crystal	case	method	remark	result
dissociation step CH3NC(CH3)(O)NCH3(ad) → MeC(NMe)2(ad) + O(ad) on Ru(10-15)	Me-amd: N,N'-dimethylacetamidinate	harmonic transition-state theory on RPBE//rev-vdW-DF2	-	200 °C forward rate constant, log10(k/s⁻¹) 9.5; 300 °C forward rate constant, log10(k/s⁻¹) 10.2; 400 °C forward rate constant, log10(k/s⁻¹) 10.7; base-10 logarithm of the per-site reverse rate constant in s⁻¹ at 300 °C and unit coverages -11.5
reaction NH3* + O* → NH2* + OH* on Ni/Si-terminated NiSi(010) (axes b < a < c)	-	harmonic transition-state theory on optB88-vdW//rev-vdW-DF2	the same calculation in rev-vdW-DF2 missed its lab check on barriers	log10 of the site-normalized forward rate constant in s⁻¹ at unit coverages, 200 °C 7.3; log10 of the site-normalized forward rate constant in s⁻¹ at unit coverages, 300 °C 8.2; log10 of the site-normalized forward rate constant in s⁻¹ at unit coverages, 400 °C 8.8; base-10 logarithm of the per-site reverse rate constant in s⁻¹ at 300 °C and unit coverages 9.4
reaction Ti(CH3)* → Ti* + CH3* on Si-terminated TiSi(210) (axes b < c < a)	-	harmonic transition-state theory on optB88-vdW//rev-vdW-DF2	the same calculation in rev-vdW-DF2 missed its lab check on barriers	200 °C forward rate constant, log10(k/s⁻¹) 2.9; 300 °C forward rate constant, log10(k/s⁻¹) 4.7; 400 °C forward rate constant, log10(k/s⁻¹) 6.0; base-10 logarithm of the per-site reverse rate constant in s⁻¹ at 300 °C and unit coverages 11.8
reaction H2* → 2 H* on Si-terminated C54-TiSi2(111) precovered with 8.8 Si per nm²	lateral cell area: 1.36 nm²	harmonic transition-state theory on RPBE//rev-vdW-DF2	DFT didn't follow the whole path	200 °C forward rate constant, log10(k/s⁻¹) -0.6; 300 °C forward rate constant, log10(k/s⁻¹) 1.2; 400 °C forward rate constant, log10(k/s⁻¹) 2.5; base-10 logarithm of the per-site reverse rate constant in s⁻¹ at 300 °C and unit coverages 2.3; base-10 logarithm of the reactive sticking coefficient at 300 °C -10.8
the reaction CH3CH(CH2)CH3* → CH3CH(CH)CH3* + H* on Al/Ni-terminated NiAl(110)	-	harmonic transition-state theory on rev-vdW-DF2	this method missed its lab check on barriers	200 °C forward rate constant, log10(k/s⁻¹) 6.2; 300 °C forward rate constant, log10(k/s⁻¹) 7.3; 400 °C forward rate constant, log10(k/s⁻¹) 8.2; base-10 logarithm of the per-site reverse rate constant in s⁻¹ at 300 °C and unit coverages 9.0
reaction AlH* → Al* + H* on Al-terminated γ-TiAl(110)	-	harmonic transition-state theory on rev-vdW-DF2	this method missed its lab check on barriers	200 °C forward rate constant, log10(k/s⁻¹) 2.7; 300 °C forward rate constant, log10(k/s⁻¹) 4.5; 400 °C forward rate constant, log10(k/s⁻¹) 5.7; base-10 logarithm of the per-site reverse rate constant in s⁻¹ at 300 °C and unit coverages 6.0
Mo(NH2)(HF)F2* → Mo(NH2)F2* + HF* on the Mo/N-terminated β-Mo2N(001) surface	-	harmonic transition-state theory on RPBE//rev-vdW-DF2	-	200 °C forward rate constant, log10(k/s⁻¹) 12.0; 300 °C forward rate constant, log10(k/s⁻¹) 12.1; 400 °C forward rate constant, log10(k/s⁻¹) 12.2; base-10 logarithm of the per-site reverse rate constant in s⁻¹ at 300 °C and unit coverages 10.3
the reaction SiI(CH3)3* → Si(CH3)3* + I* on Cu(111)	-	harmonic transition-state theory on rev-vdW-DF2	this method missed its lab check on barriers	200 °C forward rate constant, log10(k/s⁻¹) 5.0; 300 °C forward rate constant, log10(k/s⁻¹) 6.3; 400 °C forward rate constant, log10(k/s⁻¹) 7.2; base-10 logarithm of the per-site reverse rate constant in s⁻¹ at 300 °C and unit coverages 0.5; base-10 logarithm of the reactive sticking coefficient at 300 °C -4.4